First-principles data

| crystal | symmetry | system | theory | result |
|---|---|---|---|---|
| Re₂SSe₂Te | P1̄, no. 2 | Cr-for-Re substitution (next to 3 Re, 1 S, 3 Se and 2 Te), 1 of 12 replaced | r²SCAN+D3(BJ) | unit-cell parameter a 6.638 Å; unit-cell parameter b 6.728 Å; c-axis lattice parameter 6.796 Å; average nearest-neighbor distance at the 9-coordinate dopant site 2.667 Å; per-atom volume change ΔV/V0 -0.280 % |
| V3Ga2C | P4132 | Si substituting for Ga, 1 in 8 | DFT (r2SCAN) | unit-cell parameter a 6.588 Å; average nearest-neighbor distance at the 12-coordinate dopant site 2.650 Å; per-atom volume change ΔV/V0 -0.707 % |